Computed values

SbRhF6 (R-3) by r²SCAN0+SOC => calculated minimum direct band gap 4.723 eV